Calculated properties

formula & space group & method & G [GPa] & Young modulus [GPa] \\
\hline
Ga3Rh5O12 & P1 & DFT-r2SCAN & 115 & 299 \\
SnWMo2O8 & C2/m & DFT-r2SCAN & 118 & 297 \\
AlMoO$_{3}$ & P2$_{1}$/m & r²SCAN+U & 62 & 160 \\
Y3As2Se & Immm & DFT-r2SCAN & 56 & 138 \\
Au$_{2}$SnSb & P6$_{3}$/mmc & DFT-r2SCAN & 17 & 49 \\
L21 Pd$_{2}$ZrIn & - & DFT-r2SCAN & 36 & 101 \\
LaMg$_{3}$Pd$_{2}$ & P6/mmm & DFT-r2SCAN & 28 & 75 \\
K$_{5}$SnP$_{3}$ & P2$_{1}$/c & r²SCAN+rVV10 & 12 & 30 \\
LiMgCoNiGe$_{2}$ & P4mm & DFT-r2SCAN & 33 & 87 \\
Bi$_{2}$SbTe & R$\bar{3}$m & r²SCAN+rVV10 & 11 & 32 \\
LiGaSi$_{2}$SeS & P$\bar{3}$m1 & r²SCAN+rVV10 & 27 & 68 \\
Ca$_{2}$Ge (dicalcium germanide) & Fm$\bar{3}$m & DFT-r2SCAN & 27 & 66 \\
Co8Sn & I4/mmm & DFT-r2SCAN & 84 & 219 \\
Li2SrSiTe2Se2 & Fmm2 & r²SCAN+rVV10 & 18 & 45 \\
AgCu$_{4}$Ta$_{3}$O$_{12}$ & P$\bar{1}$ & r²SCAN+U & 84 & 223 \\
Hf2O & P-31m & DFT-PBEsol & 111 & 277 \\
ScTiN2 & P63/mmc & DFT-r2SCAN & 159 & 392 \\
BiRh$_{2}$AsTe$_{2}$ & P2$_{1}$ & r²SCAN+rVV10 & 70 & 176 \\
CuCrTe$_{2}$ & P$\bar{3}$m1 & DFT-r2SCAN & 19 & 52 \\
NdSb$_{2}$ (neodymium diantimonide) & Cmce & r²SCAN+rVV10 & 33 & 84 \\
Co$_{3}$Ni & P6$_{3}$/mmc & DFT-r2SCAN & 114 & 293 \\
Sr$_{2}$Se$_{7}$O$_{16}$ & P1 & DFT-PBEsol & 10 & 23 \\
Mg$_{3}$GaN & Pm$\bar{3}$m & DFT-r2SCAN & 59 & 142 \\
LiBeSb & P6$_{3}$mc & r²SCAN+rVV10 & 54 & 125 \\
(H$_{3}$O)NO$_{3}$ (nitric acid monohydrate) & R$\bar{3}$ & r²SCAN+rVV10 & 6 & 15 \\
TiBeGe & P6$_{3}$/mmc & DFT-PBEsol & 100 & 241 \\
Cs2HgSnTe4 & P4/nbm & r²SCAN+rVV10 & 11 & 27 \\
Li$_{4}$ZnP$_{2}$ & P6$_{3}$mc & r²SCAN+rVV10 & 45 & 105 \\
Os$_{4}$GeSi$_{3}$ & P4/mmm & DFT-PBEsol & 131 & 344 \\
NF$_{3}$ (nitrogen trifluoride) & P6$_{3}$mc & r²SCAN+rVV10 & 4 & 10 \\
L12 PdCu$_{3}$ & Pm$\bar{3}$m & DFT-r2SCAN & 52 & 142 \\
In$_{4}$S$_{5}$ & I4/m & r²SCAN+rVV10 & 34 & 87 \\